At the LDA level, the (110) face of monoclinic Ag2PdO2 (C2/m) (11.3 Å thick layer) (remark: doubtful: it includes the strain energy of another functional's geometry) shows a surface energy σ of 1.68 J/m2. At the TM level, the point defect Cl_Si (site 1 of 3) in open-framework silicon (Si24) (1 in every 60 substituted) (remark: doubtful: it includes the strain energy of another functional's geometry) shows a substitution energy of 1.87 eV. At the PBEsol level, hexagonal WRuB4 (P-6m2) (remark: without LO-TO splitting) shows a highest phonon wavenumber at q = 0 (without LO–TO splitting) of 760 cm-1. According to SevenNet-l3i5 (machine-learned potential), orthorhombic Cs2ZnCl3F2 (Amm2) has a Debye characteristic temperature from elastic data of 142.3 K. According to WC, orthorhombic Pt3Ni4 (Immm) has a total magnetic moment per atom of 0.53 μB per atom. At the HSE06 level, the (010) face of orthorhombic K2Ag2GeSe4 (Fddd) (10.2 Å thick layer) shows a nearest-neighbor distance averaged over all atoms of 2.600 Å, a film thickness t from the outermost nuclear positions of 9.843 Å and a closest atom–atom distance of 2.344 Å. According to LDA, an atomically thin sheet of monoclinic Hf2SnSSe5 (Cm) (layer count 2) has an E_vac − E_VBM of 6.06 eV. According to HSE06, the point defect Sr_Ba in hexagonal BaZnGa (P63/mmc) (1 in every 8 substituted) has a density of states N(E) averaged over approximately EF ± 0.4 eV of 0.710 states/eV per atom.